DFT results

compound  symmetry  case  method  remark  result
3C-SiC  F-43m, #216  C$_\text{Si}$–O$_\text{C}$ center, 3C polytype, charge +1, spin 1/2, about C3v symmetry, nucleus: Si with 4 C at 1.87 to 1.92 Å, 2.67 Å from the atom with the most spin, mean of 3 alike  DD-PBE0 on HSE06 geometries  -  Voronoi atomic spin population ρ 0.030 electrons
monoclinic HfO2  P21/c  F on O's site next to Y on Hf's site, charge -1, spin 1/2, on the O site with 3 Hf at a mean 2.08 Å, about C1 symmetry, nucleus: Hf with 7 O at 2.05 to 2.24 Å, 3.37 Å from the atom with the most spin  HSE06  -  Voronoi atomic spin population ρ 0.029 electrons; local s-channel spin population (PAW-sphere projection) 0.001 electrons; N$_d$↑ − N$_d$↓ in the atom's PAW sphere 0.028 electrons
wurtzite GaN  P63mc  Fe on Ga's site next to interstitial N, charge 0, spin 2, about Cs symmetry, nucleus: Fe with 5 N at 1.77 to 2.06 Å, part of the defect and with the most spin  DD-PBE0 on HSE06 geometries  -  Voronoi atomic spin population ρ 3.388 electrons
GaP  -  Au$_\text{Ga}$, charge -1, spin 1/2, about Cs symmetry, nucleus: P with 4 Ga at 2.36 to 2.38 Å, 7.69 Å from the atom with the most spin, mean of 2 alike  r2SCAN on HSE06 geometries  -  Voronoi atomic spin population ρ 0.025 electrons
InP  -  In$_\text{P}$, charge -1, spin 1/2, about Cs symmetry, nucleus: P with 4 In at 2.54 to 2.57 Å, 4.32 Å from the atom with the most spin  HSE06  -  Voronoi atomic spin population ρ 0.040 electrons; local s-channel spin population (PAW-sphere projection) 0.002 electrons; p-orbital spin population in the atom's PAW sphere 0.019 electrons; N$_d$↑ − N$_d$↓ in the atom's PAW sphere 0.001 electrons
monoclinic ZrO$_2$  P2$_1$/c, #14  Nb$_\text{Zr}$–V$_\text{O}$ center, charge -2, spin 1/2, on the O site with 4 Zr at a mean 2.21 Å, about C1 symmetry, nucleus: Zr with 6 O at 2.08 to 2.26 Å, 3.2 Å from the atom with the most spin  DD-PBE0 on HSE06 geometries  -  Voronoi atomic spin population ρ -0.007 electrons
theta-Al2O3  C2/m  Hf on Al's site next to Mg on Al's site, charge +1, spin 1/2, on the Al site with 6 O at a mean 1.93 Å and the Al site with 6 O at a mean 1.93 Å, about C1 symmetry, nucleus: Hf with 6 O at 1.96 to 2.16 Å, part of the defect, 4.69 Å from the atom with the most spin  r2SCAN on HSE06 geometries  HSE06, which gave the structure, may spread the hole too far  Voronoi atomic spin population ρ 0.000 electrons
rutile SnO$_2$  P4$_2$/mnm, #136  Cr$_\text{Sn}$, charge +2, spin 1, about C2v symmetry, nucleus: Sn with 6 O at 2.02 to 2.24 Å, 3.58 Å from the atom with the most spin, mean of 2 alike  r2SCAN on HSE06 geometries  -  Voronoi atomic spin population ρ 0.001 electrons
alpha-quartz SiO$_2$  -  Al$_\text{Si}$–Sn$_\text{Si}$ center, charge 0, spin 1/2, about C1 symmetry, nucleus: Sn with 4 O at 1.89 to 1.98 Å, part of the defect, 1.98 Å from the atom with the most spin  PBEsol on HSE06 geometries  HSE06, which gave the structure, may spread the hole too far  Voronoi atomic spin population ρ -0.005 electrons
hexagonal La$_2$O$_3$  -  Y$_\text{La}$–Y$_\text{La}$ center, charge +1, spin 1/2, about Cs symmetry, nucleus: Y with 7 O at 2.22 to 2.89 Å, part of the defect, 2.56 Å from the atom with the most spin, mean of 2 alike  r2SCAN on HSE06 geometries  -  Voronoi atomic spin population ρ -0.010 electrons
Si  -  B$_\text{Si}$–Ni$_\text{i}$ center, charge 0, spin 1/2, about Cs symmetry, nucleus: Si with 1 B at 2.17 Å, 3 Si at 2.38 to 2.42 Å and 1 Ni at 2.54 Å, 2.54 Å from the atom with the most spin  r2SCAN on HSE06 geometries  another electronic state than HSE06's  Voronoi atomic spin population ρ 0.020 electrons
ordered Hf$_{0.5}$Zr$_{0.5}$O$_2$  Pc, #7  Au$_\text{Hf}$, polar orthorhombic phase, Hf and Zr in alternate (001) planes, charge -2, spin 1/2, about C1 symmetry, nucleus: Au with 4 O at 2.09 to 2.24 Å, part of the defect and with the most spin  PBEsol on HSE06 geometries  -  Voronoi atomic spin population ρ 0.490 electrons